r2SCAN meta-GGA run on LaY₆In in P4/mmm finished: bulk modulus B = 40 GPa
r²SCAN+rVV10 run on Ag₂BiSbTe₄ in P2/m, 121Sb nuclear gamma resonance (NGR) spectrum finished: Sb isomer shift δ (vs. InSb) = -6.16 mm/s, Sb Mössbauer quadrupole coupling constant e²qQ = 0.21 mm/s
r²SCAN+rVV10 run on Ba₂PdPH in P2₁/m finished: average Bader volume of Ba = 29.0 Å^3, average Bader volume of Pd = 22.7 Å^3, average Bader volume of P = 32.8 Å^3, average Bader volume of H = 11.4 Å^3
r2SCAN meta-GGA run on La2PtSi2 in C2/m finished: mean atomic volume = 23.7 Å³ per atom
r²SCAN+rVV10 run on CrSeS in R3m finished: Cr-site Vzz = -1.26 ×10²¹ V/m², (Vxx − Vyy)/Vzz at the Cr site = 0.00, magnitude of the Cr quadrupole coupling constant = 4.58 MHz, Cr NQR frequency ν_NQR (highest line) = 2.29 MHz, Se-site Vzz = -14.7 ×10²¹ V/m², (Vxx − Vyy)/Vzz at the Se site = 0.00
r2SCAN meta-GGA run on SrAu in P2₁/m finished: average partial charge on strontium by Bader partitioning = 1.35 e, average partial charge on gold by Bader partitioning = -1.35 e
r2SCAN meta-GGA run on Pb₂EuSbO₆ in R3̄ finished: absolute local spin moment on Eu including SOC = 5.92 Bohr magnetons, net spin magnetic moment including spin–orbit interaction = 5.98 μB per formula unit
r2SCAN meta-GGA run on SrRuZn₃ in C2/m finished: imaginary part of the interband dielectric function at 0.5 eV = 57, imaginary part of the interband dielectric function at 0.75 eV = 36, imaginary part of the interband dielectric function at 1 eV = 25, imaginary part of the interband dielectric function at 1.25 eV = 23, imaginary part of the interband dielectric function at 1.5 eV = 21, imaginary part of the interband dielectric function at 2 eV = 16